Calculated properties

With DFT (r2SCAN), we obtain for an O atom (bonded to 2 In, 1 Ga and 1 Zn at 1.88 to 2.45 Å) in a-InGaZnO4 (low density, 4.75 g/cc) (defect-free, melt-quenched sample 6) (remark: such values missed their lab check; a learned potential made the glass) a NQCC C_Q for ¹⁷O of -4.33 MHz and a quadrupole asymmetry parameter η of 0.85.